Simulation summary

Compound & Case & Method & Remark & Eb per interface [meV Å⁻²] \\
\hline
4-layer WSe2 with AbA CaC AbA BcB stacking & bottom-up stacking notation, uppercase anions & rev-vdW-DF2 & not checked against measurements; sensitive to the choice of valence shells & 22.44 \\